Computed values

TiO2(B) (C2/m), (100) surface, 11.7 Å film
functional: MACE-MPA-0 (machine-learned potential)
surface energy σ: 0.66 J/m²
experimental value: TiO2 (rutile, P42/mnm): mean surface energy = 2.2 J/m² (surface enthalpy)

BeSiP2 (11-20) (R3m, no. 160), 9.0 Å film
functional: PET-OMat-S (machine-learned potential)
surface energy σ: 0.94 J/m²

MgCaO2 (10-10) (R-3m, no. 166), 4.6 Å film
functional: DFT-PBE
remark: doubtful: it includes the strain energy of another functional's geometry
surface energy σ: 1.82 J/m²

InAlSb2 (R3m), (11-20) surface, 11.2 Å film
functional: DFT-PBEsol
surface energy σ: 0.52 J/m²

CaAg (100) (Cmcm, no. 63), 6.1 Å film
functional: vdW-DF-C09
surface energy σ: 1.07 J/m²

Al3As2Sb (11-20) (P3m1, no. 156), 8.3 Å film
functional: DFT-PBE
remark: doubtful: it includes the strain energy of another functional's geometry
surface energy σ: 0.59 J/m²

TaMo (Cmmm), (100) surface, 9.6 Å film
functional: DFT-PBEsol
surface energy σ: 3.58 J/m²

Zr3CN2 (001) (I4/mmm, no. 139), 20.8 Å film
functional: DFT-PBE
remark: doubtful: it includes the strain energy of another functional's geometry
surface energy σ: 1.11 J/m²

ScAlN2 (11-20) (R-3m, no. 166), 7.6 Å film
functional: DFT-PBEsol
surface energy σ: 2.94 J/m²

TaW2C3 (11-20) (P-6m2, no. 187), 8.8 Å film
functional: DFT-PBE
remark: doubtful: it includes the strain energy of another functional's geometry
surface energy σ: 3.53 J/m²

YAl2N3 (10-10) (P-3m1, no. 164), 13.4 Å film
functional: DFT-PBE
surface energy σ: 1.94 J/m²

tetragonal WSi2 (I4/mmm), (001) surface, 7.8 Å film
functional: DFT-PBE
remark: doubtful: it includes the strain energy of another functional's geometry
surface energy σ: 2.45 J/m²

Sb2Te3 (antimony telluride) (Immm, no. 71), (010)-oriented surface, 9.4 Å film
functional: DFT (LDA)
remark: doubtful: it includes the strain energy of another functional's geometry
surface energy σ: 0.38 J/m²

TaPbS2 (P63/mmc), (11-20) surface, 8.2 Å film
functional: MACE-MPA-0 (machine-learned potential)
surface energy σ: 0.98 J/m²

Cd3HgZnTe5 (Cm), (010) surface, 9.1 Å film
functional: DFT-PBEsol
surface energy σ: 0.25 J/m²

W2Si3Ge (Amm2), (010) surface, 6.9 Å film
functional: PET-MAD-S 1.6 (machine-learned potential)
surface energy σ: 2.02 J/m²